Calculations on neutral lithium in an interstitial position in ZnAl2SnN4 (#6) (32-atom supercell) with EV93 yield a calculated max. energy gap near E_F of 1.066 eV and a calculated energy gap between occupied and unoccupied states of 0.000 eV. With B3PW91, we obtain for a neutral vacancy on the tin sublattice (next to 5 Se and 1 Te) in ordered Sn0.4Ge0.6Se0.8Te0.2 (#8) (30-atom supercell) a calculated max. energy gap near E_F of 0.439 eV and a calculated energy gap between occupied and unoccupied states of 0.000 eV.